First-principles data

crystal & system & functional & remark & ¹⁷O quadrupole coupling constant (C_Q) [MHz] & asymmetry η$_Q$ of the quadrupole coupling tensor \\
\hline
a-InGaZnO$_4$ cooled at a rate of 270 × 10¹² K/s & O atom (bonded to 1 In and 3 Ga; 2.94 Å from the defect) at interstitial H (charge -1; as H on metal; nearest metals Ga at 1.7 Å, In at 2.3 Å, Ga at 2.5 Å, Ga at 2.6 Å and Zn at 3.1 Å) & DFT (r2SCAN) & such values missed their lab check; a learned potential made the glass; usually not the lowest form at this charge & 3.39 & 0.25 \\